DFT results

[r2SCAN] MgHgSe2 [Pmn21]: r2SCAN electron-phonon coupling constant λ at a doping of 0.1 holes per atom = 0.35, logarithmic average phonon frequency ω_log at 0.1 holes per atom in r2SCAN = 5.7 meV, anisotropic Tc at a doping of 0.1 holes per atom (r2SCAN) = 0.0 K, r2SCAN Tc for p-type doping of 0.1 holes per atom = 0.0 K
[r2SCAN] orthorhombic ordered Ga0.5Al0.5N [Pmc21]: r2SCAN electron-phonon coupling constant λ at a doping of 0.1 holes per atom = 0.27, logarithmic average phonon frequency ω_log at 0.1 holes per atom in r2SCAN = 35.4 meV, anisotropic Tc at a doping of 0.1 holes per atom (r2SCAN) = 0.0 K, r2SCAN Tc for p-type doping of 0.1 holes per atom = 0.0 K
[r2SCAN] Ag2BeGeTe4 [I-4]: r2SCAN electron-phonon coupling constant λ at a doping of 0.1 holes per atom = 0.51, logarithmic average phonon frequency ω_log at 0.1 holes per atom in r2SCAN = 7.0 meV, anisotropic Tc at a doping of 0.1 holes per atom (r2SCAN) = 1.0 K, r2SCAN Tc for p-type doping of 0.1 holes per atom = 0.9 K
[r2SCAN] tetragonal Hg4BeSe5 [I-4]: r2SCAN electron-phonon coupling constant λ at a doping of 0.1 holes per atom = 0.34, logarithmic average phonon frequency ω_log at 0.1 holes per atom in r2SCAN = 7.1 meV, anisotropic Tc at a doping of 0.1 holes per atom (r2SCAN) = 0.0 K, r2SCAN Tc for p-type doping of 0.1 holes per atom = 0.0 K